[DFT-r2SCAN] ordered Sc₀.₂₅In₀.₂₅Al₀.₅N (No. 82), -2.4% uniaxial strain along [001]: E_strain = 2.095 meV atom⁻¹, uniaxial tensile stress (negative in compression) = -2.118 GPa
[PET-OMat-S (machine-learned potential)] TaTiC2 (P4/mmm), +2.4% uniaxial strain along [100], other dimensions held: E_strain = 9.491 meV atom⁻¹, uniaxial tensile stress (negative in compression) = 11.57 GPa
[DFT-PBEsol] ordered Ta₀.₅Nb₀.₅P (No. 44), -1% uniaxial strain along [100]: E_strain = 1.269 meV atom⁻¹, uniaxial tensile stress (negative in compression) = -2.601 GPa
[Stillinger-Weber (force field)] ordered Hg₀.₅Zn₀.₅Se (No. 156), +2% biaxial strain in the (0001) plane, other dimensions held: E_strain = 9.082 meV atom⁻¹, mean in-plane normal stress in the tension-positive convention = 2.768 GPa